Calculated properties

optB88-vdW//rev-vdW-DF2 gives the reaction CHNH2* → CHNH* + H* on Rh(111) (remark: not checked against measurements) a reaction energy with each species adsorbed separately of -0.03 eV.
optB88-vdW//rev-vdW-DF2 predicts that the reaction Mo(C2H5)Cp2Cl* + H* → MoCp2Cl* + C2H6* on Mo(110) (remark: this method puts whole depositions too far uphill) has a reaction energy with each species adsorbed separately of 0.08 eV.